{"formula": "InGaZnO₄ in a low-density amorphous state at 4.75 g/cm³", "case": "O atom (bonded to 1 In and 2 Ga; 3.74 Å from the defect) at interstitial H (charge -1; as H on metal; nearest metals Zn at 1.7 Å, In at 2.1 Å, Zn at 2.9 Å, In at 2.9 Å and Ga at 3.3 Å)", "xc": "LAK on r²SCAN geometries", "remark": "such values missed their lab check; a learned potential made the glass; usually not the lowest form at this charge", "quadrupole coupling C_Q of ¹⁷O [MHz]": 4.94}